Task: estimate the rev-vdW-DF2 result for the reaction CH3C(CH2)CH3* → CH3C(CH)CH3* + H* on Si-terminated Mo5Si3(110) (remark: this method missed its lab check).
Answer: activation energy from the adsorbed reactant 0.76 eV and apparent activation energy relative to the gas-phase reactant -0.60 eV

Q: What does rev-vdW-DF2 give for the reaction Zr(N(CH3)2)2(Cp)* → Zr(N(CH3)2)2* + (Cp)* on Al-terminated D023-ZrAl3(110) (remark: this method missed its lab check; the saddle has no imaginary mode on a rigid slab)?
A: The activation energy from the adsorbed reactant is 2.33 eV.

Q: What does r²SCAN+rVV10//rev-vdW-DF2 give for the reaction Rh(CH3)(CO)2* → Rh(CO)2* + CH3* on Rh(100) (remark: the same calculation in rev-vdW-DF2 missed its lab check)?
A: The activation energy from the adsorbed reactant is 0.04 eV.

Q: What does RPBE//rev-vdW-DF2 give for the dissociation step *CHCCHCHC → *CHCHC + *CHC on the (100) facet of Ir?
A: The activation energy from the adsorbed reactant is 1.62 eV.

Q: What does rev-vdW-DF2 give for the loss of CH3 from adsorbed Al(acac)(CH3), giving Al(acac)* and CH3*, on Pt(111) (acac: acetylacetonate) (remark: this method missed its lab check)?
A: The activation energy from the adsorbed reactant is 0.11 eV.

Task: estimate the optB88-vdW//rev-vdW-DF2 result for the surface reaction CH3C(CH)CH* → CH3C(C)CH* + H* over θ-CuAl2(101) (Al/Cu termination) (remark: the same calculation in rev-vdW-DF2 missed its lab check; the surface itself rearranges).
Answer: activation energy from the adsorbed reactant 1.34 eV

Task: estimate the RPBE//rev-vdW-DF2 result for the reaction Ru(acac)3* → Ru(acac)2* + acac* on Al-terminated RuAl(100) precovered with 2.5 CH3 per nm² (1.61 nm² cell, acac: acetylacetonate) (remark: DFT didn't follow the whole path).
Answer: activation energy from the adsorbed reactant 0.23 eV

Task: estimate the r²SCAN+rVV10//rev-vdW-DF2 result for the reaction Co(acac)3* → Co(acac)2* + acac* on Si-terminated CoSi2(111) precovered with 4.0 Si per nm² (1.49 nm² cell, acac: acetylacetonate) (remark: the same calculation in rev-vdW-DF2 missed its lab check on clean surfaces' barriers; DFT didn't follow the whole path).
Answer: activation energy from the adsorbed reactant 0.33 eV and apparent activation energy relative to the gas-phase reactant -1.20 eV

Task: estimate the r²SCAN+rVV10//rev-vdW-DF2 result for AlH3(N(CH3)3)* dissociation to AlH3* and N(CH3)3* on a molybdenum (110) surface precovered with 8.0 Cl nm⁻² (periodic surface cell of 1.12 square nanometres) (remark: the same calculation in rev-vdW-DF2 missed its lab check on clean surfaces' barriers; the layer rearranges into a higher form than its reference, and a lower one may exist; it may split as it lands; the barrier may be too high, as the path starts above the reactants' lowest state; only an estimate, as no saddle converged).
Answer: activation energy from the adsorbed reactant 2.36 eV

Q: What does RPBE//rev-vdW-DF2 give for CH3CH2I* dissociation to C2H5* + I* on CH3/Ru(0001) with 5.9 CH3 species/nm² (periodic surface cell of 1.02 square nanometres)?
A: The activation energy from the adsorbed reactant is 0.21 eV, the transition-state energy relative to the separately adsorbed products is 1.27 eV and the TS energy shift, covered minus clean surface, gas-referenced is 0.54 eV.

Q: What does RPBE//rev-vdW-DF2 give for the reaction CH3CCH* → CH2CCH* + H* on Hf/N-terminated HfN(100)?
A: The activation energy from the adsorbed reactant is 1.49 eV and the apparent activation energy relative to the gas-phase reactant is 0.30 eV.

Q: What does rev-vdW-DF2 give for the decomposition of adsorbed SiHBr2 to adsorbed SiHBr and adsorbed Br on the silicon-terminated (10-11) face of hexagonal MoSi2 (remark: this method missed its lab check; the surface itself rearranges; a bond is so stretched that an adsorbate may be little more than its pieces; the path may not begin at the reactant's pose)?
A: The activation energy from the adsorbed reactant is 0.20 eV.

Q: What does optB88-vdW//rev-vdW-DF2 give for SiH3CH3* → CH3* + SiH3* on the (111) face of NiSi, Ni/Si-terminated, with 1.9 Cp nm⁻² preadsorbed (periodic surface cell of 1.54 square nanometres) (remark: the same calculation in rev-vdW-DF2 missed its lab check on clean surfaces' barriers; an adsorbed state may be short-lived; only an estimate, as no saddle converged)?
A: The activation energy from the adsorbed reactant is 1.12 eV.

Q: What does rev-vdW-DF2 give for the reaction SiBrCl3* → SiBrCl2* + Cl* on Si-terminated HfSi(210) (axes b < c < a) (remark: this method missed its lab check)?
A: The activation energy from the adsorbed reactant is 0.33 eV and the apparent activation energy relative to the gas-phase reactant is -0.42 eV.

Q: What does r²SCAN+rVV10//rev-vdW-DF2 give for the surface reaction SiH2I2(ads) → SiHI2(ads) + H(ads) on Co/Si-terminated CoSi(100) initially covered with CO at 3.4 per nm² (periodic surface cell of 1.17 square nanometres) (remark: the same calculation in rev-vdW-DF2 missed its lab check on clean surfaces' barriers; an adsorbed state may be short-lived; the slab's lower magnetic state isn't used)?
A: The activation energy from the adsorbed reactant is 0.27 eV.

Q: What does rev-vdW-DF2 give for the decomposition of chemisorbed or physisorbed CH3CCH to surface-bound CH3CC and H on Si/Ti-terminated Ti5Si3(0001) (remark: this method missed its lab check; the program warned about an electronic state)?
A: The activation energy from the adsorbed reactant is 1.16 eV and the apparent activation energy relative to the gas-phase reactant is -3.16 eV.